LiRh6SiB3 (space group P-6m2) by r²SCAN → D_calc 9.11 g/cc, energy relative to the most stable decomposition products 158 meV atom⁻¹, cohesive energy per atom 5.64 eV atom⁻¹, DOS at E_F 0.53 per eV per atom
half-Heusler LuPdBi (space group F-43m) by r²SCAN → D_calc 11.30 g/cc, energy relative to the most stable decomposition products -144 meV atom⁻¹, cohesive energy per atom 4.53 eV atom⁻¹, DOS at E_F 0.01 per eV per atom